| crystal | system | theory | remark | core-level Ga 2p binding-energy shift (relative to its element's mean in the defect-free film) [eV] |
|---|---|---|---|---|
| a-InGaZnO4 | Ga atom (neighbours O at 1.80, 1.86 and 1.98 Å; H at 1.55 Å; nearest metal Zn at 2.77 Å; 1.55 Å from the defect) at an O vacancy holding one H (charge -1; as H on metal; the missing O was bonded to 2 Ga and 1 Zn; nearest metals Ga at 1.6 Å, Zn at 1.6 Å, Ga at 1.9 Å, Zn at 3.6 Å and Ga at 3.8 Å) | LAK ΔSCF on r2SCAN geometries | not checked against measurements; a learned potential made the glass; metals trap two of the electrons, and in HSE06 such forms are almost never as stable as charge +1; includes a lasting rearrangement of the glass; without the cell's charged background, about 0.2 eV higher per unit of positive charge | -0.32 |